{"formula": "PdCuAu", "sg": "Cmcm, no. 63", "xc": "r²SCAN", "interband ε2 (3 eV)": 9.8, "interband ε2 (5 eV)": 5.1}
{"formula": "LaMgAg", "sg": "P-62m, no. 189", "xc": "r²SCAN", "interband ε2 (0.5 eV)": 94, "interband ε2 (0.75 eV)": 53, "interband ε2 (1 eV)": 31, "interband ε2 (1.25 eV)": 27, "interband ε2 (1.5 eV)": 25, "interband ε2 (2 eV)": 14}
{"formula": "Y3PdGa12", "sg": "P4/mmm", "xc": "r²SCAN", "interband ε2 (0.5 eV)": 127, "interband ε2 (0.75 eV)": 75, "interband ε2 (1 eV)": 50, "interband ε2 (1.25 eV)": 41, "interband ε2 (1.5 eV)": 40, "interband ε2 (2 eV)": 29}
{"formula": "Zr2PbC", "sg": "P6_3/mmc, no. 194", "xc": "r²SCAN", "interband ε2 (3 eV)": 14, "interband ε2 (5 eV)": 9.9}